Computed values

Compound & Case & Method & Remark & U_eff [eV] \\
\hline
interstitial oxygen in amorphous InGaZnO₄ quenched at 3 K/ps & at a site where it rests at charge 0 as a peroxide ion, with O bonded to Ga at 2.04 Å, Zn at 2.13 Å, In at 2.27 Å, and O bonded to In at 2.16 Å, In at 2.20 Å & r2SCAN & a learned potential made the glass; not checked against measurements, and a related check on crystals missed; a single hole may be bound too weakly; one site in one model; includes a lasting rearrangement of the glass & -0.44 \\